Simulation summary

Task: estimate the HSE06 result for a neutral vacant S site (Va_S) in ordered Cs₁.₅Rb₀.₅S in #115 (vs. pure elements, 24 atoms/cell) (remark: doubtful: it includes the strain energy of another functional's geometry).
Answer: formation energy 4.0 eV

Q: What does HSE06 give for a neutral Sn vacancy (site 1 of 2) in GeSiCSn in Pm (32-atom cell, from the pure elements) (remark: doubtful: it includes the strain energy of another functional's geometry)?
A: The formation energy is 0.1 eV.

Q: What does PET-OMat-S (machine-learned potential) give for a neutral V-on-Pt antisite (site 3 of 4) in VMoPt4Si6 in Pm (24-atom cell, from the pure elements)?
A: The formation energy is 1.6 eV.

Q: What does r²SCAN give for a neutral vacant Se site (Va_Se) (site 1 of 4) in ordered Cd₀.₇₅Zn₀.₂₅Se in #6 (vs. pure elements, 32 atoms/cell)?
A: The formation energy is 2.9 eV.

Q: What does PET-OMat-S (machine-learned potential) give for a neutral Te interstitial (Teᵢ) in CdMgTe₆Zn₄ in #25 (vs. pure elements, 24 atoms/cell)?
A: The formation energy is 1.9 eV.

Q: What does SevenNet-0 (machine-learned potential) give for a neutral vacant Ni site (Va_Ni) (next to 12 Ni) in CoNi₇ in #225 (32-atom cell, Ni-rich growth conditions)?
A: The formation energy is 1.3 eV.

Task: estimate the HSE06 result for a neutral vacant Si site (Va_Si) in pentacopper silicide in #189 (36-atom cell, Si-rich growth conditions) (remark: doubtful: it includes the strain energy of another functional's geometry).
Answer: formation energy 1.2 eV

Task: estimate the rev-vdW-DF2 result for a neutral vacant Cd site (Va_Cd) (site 4 of 4) in Cd₄Hg₃Se₂Te₅ in #1 (vs. pure elements, 28 atoms/cell).
Answer: formation energy 2.2 eV

Q: What does LDA give for a neutral B interstitial in V5B2C in I4/mcm (32-atom cell, from the pure elements) (remark: doubtful: it includes the strain energy of another functional's geometry)?
A: The formation energy is 0.0 eV.

Q: What does MACE-MPA-0 (machine-learned potential) give for a neutral vacant Ir site (Va_Ir) (site 1 of 2) in CrIr₂Rh in #119 (vs. pure elements, 32 atoms/cell)?
A: The formation energy is 2.1 eV.

Q: What does SevenNet-0+D3(BJ) (machine-learned potential) give for a neutral Ag antisite on the Bi site (Ag_Bi) in Ag₃Bi₃S₈Zr in #166 (vs. pure elements, 30 atoms/cell) (remark: doubtful)?
A: The formation energy is 1.4 eV.

Task: estimate the GGA-PBEsol result for a neutral vacant Mn site (Va_Mn) in Cr₂MnV in #216 (vs. pure elements, 32 atoms/cell).
Answer: formation energy 3.0 eV

Task: estimate the r2SCAN+SOC result for a neutral Ge-on-Si antisite (3-fold site) in Si6C5Ge in C222 (72-atom cell, from the pure elements) (remark: doubtful: it includes the strain energy of another functional's geometry).
Answer: formation energy 1.0 eV

Q: What does HSE06 give for a neutral vacant As site (Va_As) (site 3 of 5) in ordered GaP₀.₃₇₅As₀.₆₂₅ in #160 (vs. pure elements, 48 atoms/cell) (remark: doubtful: it includes the strain energy of another functional's geometry)?
A: The formation energy is 3.7 eV.

Task: estimate the r²SCAN result for a neutral In vacancy (9-fold site) in Sr2In in P31m (27-atom cell, Sr-rich).
Answer: formation energy 0.2 eV

Q: What does r²SCAN give for a neutral vacant Y site (Va_Y) in AlO₆Y₃ in #148 (vs. pure elements, 40 atoms/cell)?
A: The formation energy is 13.9 eV.

Task: estimate the GGA-PBEsol result for a neutral vacant Ge site (Va_Ge) (site 3 of 10) in Ge₁₀SiSn in #156 (vs. pure elements, 48 atoms/cell) (remark: doubtful).
Answer: formation energy 2.0 eV

Q: What does MACE-MPA-0 (machine-learned potential) give for a neutral vacant O site (Va_O) in C₃OZr₄ in #65 (vs. pure elements, 32 atoms/cell)?
A: The formation energy is 5.5 eV.

Q: What does HSE06 give for a neutral Ti vacancy (next to 3 Mo, 8 Nb and 3 Ti) in Ti5Nb5Mo2 in C2/m (36-atom cell, from the pure elements) (remark: doubtful: it includes the strain energy of another functional's geometry)?
A: The formation energy is 2.5 eV.

Task: estimate the PET-OMat-S (machine-learned potential) result for a neutral vacant Ti site (Va_Ti) (next to 3 C) in Al₂CN₂Ti₅ in #166 (vs. pure elements, 40 atoms/cell).
Answer: formation energy 5.1 eV

Task: estimate the r2SCAN+D3(BJ) result for a neutral interstitial F atom (Fᵢ) in S₃Se₇Sn₃Zr₂ in #8 (vs. pure elements, 30 atoms/cell).
Answer: formation energy -2.6 eV

Q: What does HSE06 give for a neutral Zn antisite on the Pd site (Zn_Pd) (site 2 of 4) in Pd₉Ta₂Zn in #123 (vs. pure elements, 24 atoms/cell) (remark: doubtful: it includes the strain energy of another functional's geometry)?
A: The formation energy is 1.7 eV.

Task: estimate the HSE06 result for a neutral Al antisite on the Zr site (Al_Zr) in AlCo₂Zr₂ in #127 (vs. pure elements, 30 atoms/cell) (remark: doubtful: it includes the strain energy of another functional's geometry).
Answer: formation energy 0.8 eV

Task: estimate the r²SCAN result for a neutral vacant Pd site (Va_Pd) (site 4 of 4) in ordered PdTe₁.₂₅S₀.₇₅ in #156 (vs. pure elements, 36 atoms/cell) (remark: doubtful: it includes the strain energy of another functional's geometry).
Answer: formation energy 1.0 eV

Task: estimate the AM05 result for a neutral Ti antisite on the Sb site (Ti_Sb) (next to 3 Ti and 3 Zr) in As₂Sb₂TiZr₃ in #156 (vs. pure elements, 32 atoms/cell) (remark: doubtful: it includes the strain energy of another functional's geometry).
Answer: formation energy 3.7 eV

Q: What does r²SCAN give for a neutral vacant Cs site (Va_Cs) (16-fold site) in CsIn₃ in #22 (24-atom cell, In-rich growth conditions)?
A: The formation energy is 0.2 eV.

Task: estimate the HSE06 result for a neutral vacant Zr site (Va_Zr) in AgRuScZr in #99 (vs. pure elements, 32 atoms/cell) (remark: doubtful: it includes the strain energy of another functional's geometry).
Answer: formation energy 1.8 eV

Task: estimate the r2SCAN+SOC result for a neutral Pb antisite on the Sr site (Pb_Sr) in PbSe₅Sr₄ in #87 (vs. pure elements, 30 atoms/cell).
Answer: formation energy 3.7 eV

Task: estimate the LDA result for a neutral Bi vacancy in BaPd4Bi2 in P42/mnm (28-atom cell, from the pure elements) (remark: doubtful: it includes the strain energy of another functional's geometry).
Answer: formation energy 1.9 eV

Task: estimate the PET-MAD-S 1.6 (machine-learned potential) result for a neutral Ba antisite on the Ti site (Ba_Ti) in Ba₂O₅Ti₂ in #123 (vs. pure elements, 36 atoms/cell).
Answer: formation energy 1.6 eV

Task: estimate the PET-MAD-S 1.6 (machine-learned potential) result for a neutral vacant Mg site (Va_Mg) in MgPb₃S₃Se in #1 (vs. pure elements, 32 atoms/cell).
Answer: formation energy 3.6 eV

Task: estimate the SevenNet-l3i5 (machine-learned potential) result for a neutral Al vacancy (next to 12 Al, 1 Ca and 1 Rh) in CaRhAl11 in P-1 (26-atom cell, from the pure elements).
Answer: formation energy 0.6 eV